1. GdS$_2$ [P2$_1$/c, monoclinic], (001)-oriented surface, 15.5 Å thick layer: GGA-PBEsol electron affinity 4.01 eV
2. MgMnC$_2$O$_6$ [R-3, rhombohedral]: r²SCAN largest spin moment on one atom 4.456 μB
3. ScZrBi, (001) film, approximately 8 Å thick, indexed in the unit cell of the ordered structure: GGA-PBEsol lattice constant a 4.225 Å, mean distance to the nearest neighbour 2.987 Å, height between the outermost atoms 4.737 Å
4. Pd$_3$Ge [Pnma, orthorhombic], (010)-oriented surface, 7.8 Å thick layer: PET-OMat-S (machine-learned potential) surface energy 1.36 J/m²
5. alpha-quartz SiO2 [P3221], (0001) surface, 5.5 Å film: GGA-PBEsol ionization energy 8.25 eV; vs experiment: SiO2 (amorphous): ionisation energy = 9.4 eV
6. MoCrC$_2$ [P-3m1, trigonal], neutral antisite C on the Cr sublattice (site 2 of 2), 32-atom simulation cell: r²SCAN mean outward shift of the defect site's first shell of neighbours 0.204 Å, largest shift of a host atom 0.419 Å
7. Fr2AlSb2 [C2/c], neutral Al vacancy, 30-atom cell, from the pure elements: HSE (remark: doubtful: it includes the strain energy of another functional's geometry) formation energy 0.26 eV
8. Al5NP3As [Imm2], (100) surface, 3.8 Å film: rMS-RPBEl ionization energy 5.27 eV
9. Zr6CuTe2 [P31m], Se substituting for Te, 1 in 12: r²SCAN lattice constant a 7.639 Å, lattice constant c 3.807 Å, mean distance from the doped site to its 9 nearest neighbours 2.928 Å, change in volume per atom -0.693 %
10. Ba2In2O5 [C2/m], (001) surface, 5.9 Å film: SCAN+rVV10 electron affinity 3.55 eV
11. La6Ge2AsTe3 [P-1], neutral Te vacancy (site 2 of 2), 36-atom cell, from the pure elements: r²SCAN formation energy 4.54 eV
12. ScAlGe [C2/m], (100) surface, 12.3 Å film: GGA-PBEsol work function 3.56 eV
13. Na4BaAs2 [R-3m], (11-20) surface, 12.5 Å film: r²SCAN surface energy 0.50 J/m²
14. UCu$_2$Ge$_2$ [I4/mmm, tetragonal], (100)-oriented surface, 4.0 Å thick layer: GGA-PBEsol magnetic moment 0.53 μB per atom
15. HfPtPd2 [Cmcm]: r²SCAN lattice constant a 5.613 Å, lattice constant b 9.798 Å, lattice constant c 4.626 Å, density 15.31 g/cm³, mean distance to the nearest neighbour 2.789 Å, shortest distance between two atoms 2.782 Å
16. ZrSnO$_4$ [C2/c, monoclinic], (010)-oriented surface, 10.6 Å thick layer: rigid-ion Morse (force field) surface energy 1.04 J/m²
17. LaCuO3 [R-3c], Mn substituting for Cu, 1 in 8: PBEsol+DMFT largest lasting moment of a d shell in the paramagnet 2.996 μB, largest instantaneous moment of a d shell 3.210 μB
18. MnGa2O4 [C2/m]: r²SCAN (remark: not the ground state; doubtful) hole mass (harmonic mean over directions) 1.517 m_e
19. FeTi2O5 [Cmcm], (001) surface, 5.0 Å film: r2SCAN+rVV10 magnetic moment 0.50 μB per atom
20. orthorhombic gersdorffite (NiAsS), (010)-oriented surface, 5.6 Å thick layer: HSE calculated band gap 0.00 eV
21. Y$_4$FeGa$_{12}$ [Im-3m, cubic], neutral native Y interstitial, 34-atom simulation cell: r2SCAN+rVV10 (remark: doubtful) net spin moment of the cell 3.277 μB
22. B20 NiSi [P213], Li substituting for Ni, 1 in 16: r²SCAN density of states within about 0.4 eV of the Fermi level 0.351 states/eV per atom
23. IrCu$_3$ [R-3m, rhombohedral], (11-20)-oriented surface, 6.5 Å thick layer: DFT-LDA (remark: doubtful: it includes the strain energy of another functional's geometry) surface energy 2.83 J/m²
24. Ba2PN3 [P-1], (001) surface, 6.3 Å film: r²SCAN calculated band gap 0.67 eV